First-principles data

K2MgHf2Te6 (potassium magnesium hafnium telluride) (C2/m) by r2SCAN+rVV10 → field gradient Vzz (K) -1.13 ×10²¹ V/m², field gradient's asymmetry (K) 0.03, quadrupole coupling size (K) 1.64 MHz, highest NQR line (K) 0.822 MHz, field gradient Vzz (Mg) -0.30 ×10²¹ V/m², field gradient's asymmetry (Mg) 0.05
Cs2BiPaO6 (Fm-3m) by DFT (r2SCAN) → field gradient Vzz (Cs) 0.00 ×10²¹ V/m², field gradient Vzz (Bi) 0.00 ×10²¹ V/m², field gradient Vzz (Pa) 0.00 ×10²¹ V/m², field gradient Vzz (O) 11.3 ×10²¹ V/m², field gradient's asymmetry (O) 0.00, quadrupole coupling size (O) 6.97 MHz